DFT-r2SCAN predicts that As1 Cr1 Sr1 [P4/nmm, #129] has a theoretical density of 5.04 g/cm³, a formation energy ΔEcp relative to the most competing phases of 77 meV/atom, a cohesion energy of 3.50 eV atom⁻¹ and a Fermi-level density of states of 0.02 per eV per atom. r²SCAN+U predicts that Cl6 Mn1 Sc1 [C2, #5] has a theoretical density of 2.46 g/cm³ and a formation energy ΔEcp relative to the most competing phases of 15 meV/atom. DFT-r2SCAN gives Cr1 Na3 S4 [I-43m, #217] a theoretical density of 2.44 g/cm³, a formation energy ΔEcp relative to the most competing phases of 139 meV/atom and a cohesion energy of 3.32 eV atom⁻¹. DFT-r2SCAN predicts that B1 Ni2 Zn1 [Cmcm, #63] (no spin) has a theoretical density of 8.08 g/cm³, a cohesion energy of 4.43 eV atom⁻¹ and a Fermi-level density of states of 0.451 per eV per atom. r²SCAN+U gives barium ferrate(VI) (BaFeO4) [Pnma, #62] a theoretical density of 4.69 g/cm³ and a formation energy ΔEcp relative to the most competing phases of 122 meV/atom. DFT-r2SCAN gives Ba1 Cu1 [P63/mmc, #194] a theoretical density of 4.65 g/cm³, a cohesion energy of 3.01 eV atom⁻¹ and a Fermi-level density of states of 0.525 per eV per atom. r²SCAN+rVV10 gives K5 Na1 P2 [P-6m2, #187] a theoretical density of 1.81 g/cm³ and a cohesion energy of 1.98 eV atom⁻¹. DFT-r2SCAN predicts that Fe1 H2 Mg1 Ni6 [Fm-3m, #225] has a theoretical density of 7.68 g/cm³, a cohesion energy of 3.98 eV atom⁻¹ and a Fermi-level density of states of 0.596 per eV per atom.